formula	symmetry	method	mean atomic volume [Å3/atom]
Cd2SbI	P41212, tetragonal	r²SCAN+rVV10	39.6